compound, system, method, remark, result
"fluorinated MgO(111), with 13.1 bridging F per nm², after adsorbing 6.6 HF per nm²", 0.92 nm² cell, r2SCAN+rVV10, "a rebuilt layer, which a real surface needn't reach", mean Bader charge (added H bonded to 1 O) 0.63 e; mean H-O bond length (added H bonded to 1 O) 0.972 Å
"initially bare Nb(110), after adsorbing 9.8 H per nm²", 0.92 nm² cell, r2SCAN+rVV10, -, mean Bader charge (added H bonded to 3 Nb) -0.60 e; mean H-Nb bond length (added H bonded to 3 Nb) 2.029 Å
Pd(111) + 15.3 Cl/nm² (adsorbed on the bare surface), simulation cell with a 0.79 nm² cross-section parallel to the surface, r2SCAN+rVV10, "a rebuilt layer, which a real surface needn't reach; its electronic state is in doubt; r2SCAN+rVV10's magnetism here may be an artefact", "mean Bader charge (added Cl bonded to 2 Pd, with at least one of those over 0.6 Å above it) -0.40 e; mean Cl-Pd bond length (added Cl bonded to 2 Pd, with at least one of those over 0.6 Å above it) 2.363 Å"
Al(100) + 6.3 S/nm² (adsorbed on the bare surface), simulation cell with a 1.27 nm² cross-section parallel to the surface, r2SCAN+rVV10, "a rebuilt layer, which a real surface needn't reach", mean Bader charge (added S bonded to 3 Al) -1.60 e; mean S-Al bond length (added S bonded to 3 Al) 2.325 Å
4H-SiC(112̄0) dosed from the pristine state to 7.5 adsorbed HBr per nm², simulation cell with a 1.07 nm² cross-section parallel to the surface, r2SCAN+rVV10, -, mean Bader charge (added H bonded to 1 C) 0.09 e; mean H-C bond length (added H bonded to 1 C) 1.095 Å
rearranged OH-bearing amorphous Ta₂O₅ surface at an adsorbed HCl coverage of 0.8 nm⁻², simulation cell with a 1.27 nm² cross-section parallel to the surface, r2SCAN+rVV10, one patch of a glass that a learned potential made; the starting surface has a lower form, mean Bader charge (added Cl bonded to 1 Ta) -0.70 e; mean Cl-Ta bond length (added Cl bonded to 1 Ta) 2.499 Å
"initially bare rutile GeO2(110), after replacing 5.6 O per nm² by 2 F each", 1.07 nm² cell, r2SCAN+rVV10, sensitive to the slab's thickness, mean Bader charge (added F bonded to 2 Ge) -0.71 e; mean F-Ge bond length (added F bonded to 2 Ge) 1.913 Å
"β-Si3N4(10-10) with 4.5 NH2 and 4.5 NH per nm², after replacing 1.5 NH2 per nm² by Cl", 1.32 nm² cell, r2SCAN+rVV10, -, mean Bader charge (added Cl bonded to 1 Si) -0.81 e; mean Cl-Si bond length (added Cl bonded to 1 Si) 2.084 Å